Compound	Space group	Functional	Remark	Maximum zone-center phonon frequency (no LO-TO splitting) [cm^-1]
ScCuS2	#10	DFT (r2SCAN)	without LO-TO splitting	353
WMoSeS3	P-6m2	r2SCAN+rVV10	without LO-TO splitting	468
SnNb3P6O24	#146	PBEsol+U	has imaginary modes; without LO-TO splitting	1220
Mg23Sr6	#225	DFT (r2SCAN)	without LO-TO splitting	271
LaRbSe4	#125	r2SCAN+rVV10	without LO-TO splitting	267
ordered Cs0.75Rb0.25Cl	#65	r2SCAN+rVV10	without LO-TO splitting	149
SrZn2Sb2	P-3m1	r2SCAN+rVV10	without LO-TO splitting	172
V2HfO6	#8	r2SCAN+U	without LO-TO splitting	829